Computed values

Compound; Case; Method; Remark; Result
gas-phase reaction P(OH)2 → P(OH) + OH; -; CCSD(T)//PBE0-D3(BJ); not checked against measurements; bond dissociation energy at 298 K (as an enthalpy) 391.5 kJ/mol
gas-phase reaction HfI(OMe)3 → Hf(OMe)3 + I; -; ωB97M(2)//PBE0-D3(BJ); not checked against measurements; bond dissociation energy at 298 K (as an enthalpy) 377.4 kJ/mol
the gas-phase reaction GeCl2(OMe2) → GeCl2 + Me2O; -; ωB97M-V//PBE0-D3(BJ); not checked against measurements; "bond dissociation energy at 298 K (as an enthalpy) 65.0 kJ/mol; Gibbs free energy change of the reaction at 298 K and 1 bar 21 kJ/mol; Gibbs free energy change of the reaction at 500 K and 1 bar -10 kJ/mol; Gibbs free energy change of the reaction at 700 K and 1 bar -39 kJ/mol"
the gas-phase reaction VEtCl3 → VCl3 + Et; -; r2SCAN-D4//PBE0-D3(BJ); -; bond dissociation energy at 298 K (as an enthalpy) 178.2 kJ/mol
gas-phase reaction AlCl2(OMe) → AlCl(OMe) + Cl; -; ωB97M-V//PBE0-D3(BJ); not checked against measurements; "bond dissociation energy at 298 K (as an enthalpy) 497.4 kJ/mol; Gibbs free energy change of the reaction at 298 K and 1 bar 457 kJ/mol; Gibbs free energy change of the reaction at 500 K and 1 bar 430 kJ/mol; Gibbs free energy change of the reaction at 700 K and 1 bar 402 kJ/mol"
gas-phase reaction SiCl3(NiPr2) → SiCl3 + NiPr2; -; PBE0-D3(BJ); not checked against measurements; "bond dissociation energy at 298 K (as an enthalpy) 378.8 kJ/mol; ΔS_rxn at 298 K and 1 bar 205 J/(mol K)"
gas-phase reaction MoCl5(OtBu) → MoCl5 + OtBu; -; ωB97M(2)//PBE0-D3(BJ); not checked against measurements; bond dissociation energy at 298 K (as an enthalpy) 223.4 kJ/mol
gas-phase reaction SiH3(OMe) → SiH3 + OMe; -; PBE0-D3(BJ); not checked against measurements; "bond dissociation energy at 298 K (as an enthalpy) 428.9 kJ/mol; ΔS_rxn at 298 K and 1 bar 154 J/(mol K)"
gas-phase reaction PH2(NHMe) → PH2 + NHMe; -; ωB97M(2)//PBE0-D3(BJ); not checked against measurements; bond dissociation energy at 298 K (as an enthalpy) 308.0 kJ/mol
gas-phase reaction Ga(MeCp) → Ga + MeCp; -; r2SCAN-D4//PBE0-D3(BJ); not checked against measurements; bond dissociation energy at 298 K (as an enthalpy) 334.0 kJ/mol
gas-phase reaction GeH2(NH3) → GeH2 + NH3; -; ωB97M-V//PBE0-D3(BJ); not checked against measurements; "bond dissociation energy at 298 K (as an enthalpy) 89.8 kJ/mol; Gibbs free energy change of the reaction at 298 K and 1 bar 51 kJ/mol; Gibbs free energy change of the reaction at 500 K and 1 bar 25 kJ/mol; Gibbs free energy change of the reaction at 700 K and 1 bar 0.0 kJ/mol"
gas-phase reaction InMe2(CH2tBu) → InMe2 + CH2tBu; -; ωB97M-V//PBE0-D3(BJ); not checked against measurements; "bond dissociation energy at 298 K (as an enthalpy) 259.7 kJ/mol; Gibbs free energy change of the reaction at 298 K and 1 bar 203 kJ/mol; Gibbs free energy change of the reaction at 500 K and 1 bar 162 kJ/mol; Gibbs free energy change of the reaction at 700 K and 1 bar 121 kJ/mol"
gas-phase reaction AsCl2(OH) → AsCl2 + OH; -; r2SCAN-D4//PBE0-D3(BJ); not checked against measurements; bond dissociation energy at 298 K (as an enthalpy) 345.4 kJ/mol
the gas-phase reaction TeH(OH) → TeH + OH; -; r2SCAN-D4//PBE0-D3(BJ); "not checked against measurements; spin-orbit coupling is treated only roughly"; bond dissociation energy at 298 K (as an enthalpy) 241.4 kJ/mol
gas-phase reaction Ti(NMe2)3(Me-amd) → Ti(NMe2)2(Me-amd) + NMe2; Me-amd: N,N'-dimethylacetamidinato; ωB97M-V//PBE0-D3(BJ); not checked against measurements; "bond dissociation energy at 298 K (as an enthalpy) 250.0 kJ/mol; Gibbs free energy change of the reaction at 298 K and 1 bar 188 kJ/mol; Gibbs free energy change of the reaction at 500 K and 1 bar 146 kJ/mol; Gibbs free energy change of the reaction at 700 K and 1 bar 104 kJ/mol"
gas-phase reaction FeCpH(CO)2 → FeCp(CO)2 + H; -; PBE0-D3(BJ); not checked against measurements; "bond dissociation energy at 298 K (as an enthalpy) 245.9 kJ/mol; ΔS_rxn at 298 K and 1 bar 126 J/(mol K)"
the gas-phase reaction Os(CO)4 → Os(CO)3 + CO; -; r2SCAN-D4//PBE0-D3(BJ); this method missed its lab check; bond dissociation energy at 298 K (as an enthalpy) 209.0 kJ/mol
gas-phase reaction Hf(SMe)4 → Hf(SMe)3 + SMe; -; ωB97M-V//PBE0-D3(BJ); not checked against measurements; "bond dissociation energy at 298 K (as an enthalpy) 382.2 kJ/mol; Gibbs free energy change of the reaction at 298 K and 1 bar 331 kJ/mol; Gibbs free energy change of the reaction at 500 K and 1 bar 294 kJ/mol; Gibbs free energy change of the reaction at 700 K and 1 bar 257 kJ/mol"
gas-phase reaction CdBr2 → CdBr + Br; -; PBE0-D3(BJ); -; "bond dissociation energy at 298 K (as an enthalpy) 329.6 kJ/mol; ΔS_rxn at 298 K and 1 bar 138 J/(mol K)"
gas-phase reaction Y(dmap)3 → Y(dmap)2 + dmap; dmap: 1-dimethylamino-2-propoxo; PBE0-D3(BJ); "not checked against measurements; the functionals disagree widely"; "bond dissociation energy at 298 K (as an enthalpy) 504.4 kJ/mol; ΔS_rxn at 298 K and 1 bar 222 J/(mol K)"
gas-phase reaction MoCl3(NH2)2 → MoCl2(NH2)2 + Cl; -; PBE0-D3(BJ); -; "bond dissociation energy at 298 K (as an enthalpy) 283.2 kJ/mol; ΔS_rxn at 298 K and 1 bar 157 J/(mol K)"
gas-phase reaction Hf(vinyl)(NMe2)3 → Hf(NMe2)3 + vinyl; -; CCSD(T)//PBE0-D3(BJ); not checked against measurements; bond dissociation energy at 298 K (as an enthalpy) 371.7 kJ/mol
gas-phase reaction GeMe3(SiH3) → GeMe3 + SiH3; -; ωB97M(2)//PBE0-D3(BJ); -; bond dissociation energy at 298 K (as an enthalpy) 311.6 kJ/mol
gas-phase reaction PbH → Pb + H; -; ωB97M(2)//PBE0-D3(BJ); spin-orbit coupling is treated only roughly; bond dissociation energy at 298 K (as an enthalpy) 177.2 kJ/mol